1. Ga2GeO5 (Pnnm, No. 58): r2SCAN meta-GGA per-atom electron population of the occupied Ga(4s) states 0.5, band center ε_4s − E_VBM of occupied Ga states -5.79 eV, per-atom electron population of the occupied Ga(4p) states 0.7, band center ε_4p − E_VBM of occupied Ga states -3.53 eV, per-atom electron population of the occupied Ge(4s) states 0.6, band center ε_4s − E_VBM of occupied Ge states -7.27 eV